DFT results

With r²SCAN, we obtain for Ti3VC2Sb2 in P3m1 a density of states at the Fermi level of 0.43 per eV per atom.
With r²SCAN, we obtain for NbMnMg2N4 in No. 10 a width of the photon-energy range with hyperbolic dispersion of 0.24 eV and an avg. Im ε_inter for λ from 800 to 2500 nm of 3.3.
With r²SCAN, we obtain for Zr4InC2P in P-6m2 an electric field gradient V_zz at P of -0.62 ×10²¹ V/m² and an electric field gradient asymmetry η at the phosphorus nucleus of 0.00.
With r2SCAN+rVV10, we obtain for Ba2CaSn2Sb4 in C2/m an elastic constant C44 of 9.1 GPa, an elastic constant C55 of 15.3 GPa, an elastic constant C66 of 16.0 GPa, an elastic constant C15 of 2.1 GPa, an elastic constant C25 of 1.7 GPa and an elastic constant C35 of -2.2 GPa.
Calculations on Ru6Ta5Sb in No. 71 with r²SCAN yield an average QTAIM atomic volume of Ta of 13.6 Å^3, an average QTAIM atomic volume of Ru of 17.6 Å^3 and an average QTAIM atomic volume of Sb of 16.3 Å^3.
With r²SCAN, we obtain for AuLaO2 in No. 194 an effective mass of electrons of 0.51 m0.
With r²SCAN, we obtain for ZnNiGe in No. 139 a magnitude of the Zn quadrupole coupling constant of 32.9 MHz, a highest-frequency Zn NQR line of 9.06 MHz, an electric field gradient V_zz at Ge of -5.88 ×10²¹ V/m², an electric field gradient asymmetry η at the germanium nucleus of 0.00, a magnitude of the Ge quadrupole coupling constant of 27.9 MHz and a highest-frequency Ge NQR line of 4.64 MHz.
With r2SCAN+rVV10, we obtain for AsSeCl in No. 156 a formation energy from the elements of -0.4 eV per atom.